compound  space group  case  functional  electronic DOS in a window of about ±0.2 eV centered on the Fermi energy [states/eV per atom]  spin polarization near EF [%]  maximum local spin moment [μ_B]
tetragonal YFe4Sn6(001) slab  I-42m  film 4.7 angstroms in thickness  r2SCAN  0.529  39.78  2.990